First-principles data

Crystal; System; Functional; Remark; Result
a-InGaZnO4; "Zn atom (neighbours O at 1.88, 1.88 and 1.89 Å; nearest metal Zn at 3.07 Å; 2.21 Å from the defect) at an O vacancy (charge +2; the missing O was bonded to 2 In and 2 Zn; nearest metals Zn at 2.2 Å, In at 2.3 Å, In at 2.4 Å, Zn at 2.5 Å and Zn at 3.4 Å)"; r²SCAN ΔSCF; "not checked against measurements; a learned potential made the glass; without the cell's charged background, about 0.2 eV higher per unit of positive charge"; ΔE_B(Zn 2p) with respect to the pristine-film Zn average 0.49 eV
amorphous HfO2 with 6.7 OH per nm²; "reaction [C2H5O]* + HfCp(NMe2)3 → NMe2* + [C2H5O]Hf(C5H5)(NMe2)2 (HfCp(NMe2)3 = (cyclopentadienyl)tris(dimethylamido)hafnium) at a full inhibitor layer of ethanol (bound by EtOH + OH* → C2H5O* + H2O; 5.9 per nm²), 1.19 nm² cell"; HSE06-D3(BJ)//r²SCAN+rVV10; "not checked against measurements; one patch of a glass that a learned potential made"; reaction energy from the separated reactants to the separated products 0.52 eV
GaMe2(OiPr) adsorbed on α-cristobalite SiO2(101) with 4.9 single silanols per nm²; coverage 0.61 × 10¹⁴ cm⁻², molecular state; r²SCAN+rVV10; -; "shortest Ga-O bond length between adsorbate and surface 2.14 Å; closest H···O hydrogen-bonding contact, surface O-H as donor 1.63 Å; largest change in Ga-O bond length on adsorption 0.120 Å; largest change in C-O bond length on adsorption 0.031 Å"
gas-phase ion-pair formation e⁻ + TiCp(NH2) → Ti(NH2)⁺ + Cp⁻ + e⁻; -; CCSD(T)//ωB97X-D3(BJ); not checked against measurements; thermochemical onset at 0 K 9.16 eV
non-crystalline In–Ga–Zn oxide with [In]:[Ga]:[Zn] = 1:2:1; "In atom (neighbours O at 2.07, 2.08, 2.36, 2.39 and 2.39 Å; nearest metal Ga at 3.05 Å; 2.01 Å from the defect) at an O vacancy (charge +1; the missing O was bonded to 1 In and 2 Ga; nearest metals Ga at 1.7 Å, In at 2.0 Å, Ga at 2.4 Å, Zn at 2.7 Å and Ga at 3.6 Å)"; LAK on r²SCAN geometries; "a learned potential made the glass; this form is never the stable one in HSE06"; "s-channel spin population in the atom's projector augmented-wave sphere 0.041 electrons; p contribution to the atom's net spin in its projector augmented-wave (PAW) sphere 0.043 electrons; d component of the site-projected spin magnetisation (PAW sphere) 0.010 electrons"
reaction CH3C(CH2)C(CH2)(CH3)O* → dmbd* + O* on Ru(10-11); dmbd: 2,3-dimethylbutadiene; harmonic transition-state theory on optB88-vdW//rev-vdW-DF2; the same calculation in rev-vdW-DF2 missed its lab check on barriers; "log10 k_fwd (s⁻¹) at 200 °C 9.0; log10 k_fwd (s⁻¹) at 300 °C 9.8; log10 k_fwd (s⁻¹) at 400 °C 10.3; log10 of the reverse rate coefficient in s⁻¹ per surface site at 300 °C, for unit coverages of the reacting species -0.8"
isolated system of one neutral chlorine atom and one neutral scandium atom; b = 0 trajectory on the lowest electronic state found, as a function of relative translational energy; scalar-relativistic PBE0; not checked against measurements; "minimum interatomic separation R_min in a collision at 1000 eV 0.4622 Å; minimum interatomic separation R_min in a collision at 3000 eV 0.3011 Å"
the gas-phase reaction SnEt4 + NH3 → SnEt3(NH2) + C2H6; -; r²SCAN-D4//PBE0-D3(BJ); not checked against measurements; ΔH(298 K) of reaction -27.6 kJ/mol
H-passivated Si(100)-2×1 with each dimer atom bonded to one H; "reaction Hf(MeCp)2Me2 → Hf(MeCp)2Me* + Me* (opening one of the surface's Si-Si bonds; Hf(MeCp)2Me2 = dimethylbis(methylcyclopentadienyl)hafnium), cell footprint 1.18 nm²"; HSE06-D3(BJ)//r²SCAN+rVV10; "not checked against measurements; a structure isn't fully relaxed"; ΔE_rxn (separated reactants → adsorbed products) -0.66 eV
p(2×1)-O/Mo(110) (0.5 ML, threefold hollow); Br atom (bonded to Hf, and to Mo of the surface) of intact adsorbed HfBr4, at a coverage of 0.89/nm²; PBEsol ΔSCF on r²SCAN+rVV10 geometries; "its lab check passed, but had no case like this; partly dissociated, with a bond stretched by over 18%"; Br 3d5/2 BE (vs. E_F, one-point calibration to experiment) 69.21 eV
non-crystalline In–Ga–Zn oxide with [In]:[Ga]:[Zn] = 3:1:2; "O atom (bonded to 3 In and 1 Ga; 3.83 Å from the defect) at interstitial H (charge +1; as a hydroxyl; nearest metals Zn at 2.3 Å, Ga at 2.4 Å, Zn at 2.7 Å, In at 2.8 Å and Ga at 2.9 Å)"; r²SCAN; "not checked against measurements; a learned potential made the glass; without the cell's charged background, about 0.2 eV higher per unit of positive charge; with the core hole its sign may differ"; "initial-state O 1s core-level binding energy shift relative to the O average in the defect-free film 0.57 eV; ΔE_B(O 1s, initial state) with respect to the same site in the defect-free cell 0.07 eV"
N2 adsorbed on Ir(111) precovered with 3.9 NH per nm²; 1.03 nm² cell; r²SCAN+rVV10//rev-vdW-DF2; "the same calculation in rev-vdW-DF2 missed its lab check on clean surfaces; the layer rearranges into a lower form than its reference; the search may have missed a lower arrangement of the layer"; "adsorption energy (negative values indicate binding) -0.72 eV; change in adsorbate binding energy from the clean surface (positive = weakened, negative = strengthened) 0.05 eV"
amorphous Al2O3 with 7.2 OH groups/nm²; Ga atom (bonded to 3 Cl, and to O of the surface) of intact adsorbed GaCl3, at a coverage of 0.90/nm²; r²SCAN+rVV10; "one small patch, and a learned potential made the glass; the surface is metastable, as it has a lower form; a bond of the surface opens"; "Ga-Cl bond length (min) 2.14 Å; maximum Ga–Cl bond length 2.18 Å; distance from adsorbate Ga to the bonded surface O atom 1.90 Å; height above the topmost non-hydrogen atom of the adsorbate-free surface 0.9 Å"